Simulation summary

LAK gives a Zn substitutional on Al in orthorhombic CuAlSSe [I212121] (12.5% Zn) a calculated maximum bandgap in the neighbourhood of the Fermi energy of 2.256 eV and a calculated E_gap (HOMO-LUMO) of 0.000 eV. HSE06 gives a Tl substitutional on K in tetragonal K2LiScCl6 [I4/m] (1 in 10) a calculated maximum bandgap in the neighbourhood of the Fermi energy of 5.347 eV and a calculated E_gap (HOMO-LUMO) of 5.347 eV.